crystal, symmetry, functional, remark, enthalpy of mixing ΔH_mix from the Amm2 end members Cd3HgS4 and Cd3HgSe4 [meV atom⁻¹]
Cd3HgSe2S2, Amm2, vdW-DF3-opt1, doubtful: it includes the strain energy of another functional's geometry, 4.608